Compound, Case, Theory, Remark, O K-edge absorption threshold (taken at a cross-section of 0.25 Mb) [eV], "O K-edge XAS intensity-weighted average energy (IWAE, 528–548 eV) [eV]", Oxygen K-edge absorption peak energy (1st of 4 peaks) [eV], "E_peak (O K-edge XAS, 2nd of 4 peaks) [eV]", Energy position of peak 3 of 4 in the O K-edge absorption spectrum [eV], 4th peak energy in O K-XANES (of 4 peaks) [eV]
amorphous phase of In-Ga-Zn-O with 3:2:1 cation stoichiometry, "O atom (neighbours Zn at 1.95 Å (which has 5 O), In at 2.02 Å (5 O), In at 2.34 Å (6 O); 1.89 Å from the defect) at an O vacancy (charge +2; the missing O was bonded to 3 In and 1 Ga; nearest metals In at 2.1 Å, In at 2.5 Å, In at 2.5 Å, Ga at 2.8 Å and Ga at 3.7 Å), smeared by 1 eV, energy axis anchored to the peak position measured for ZnO", r²SCAN with a full core hole, such values missed their lab check; a learned potential made the glass, 530.49, 538.26, 533.3, 539.1, 542.9, 545.5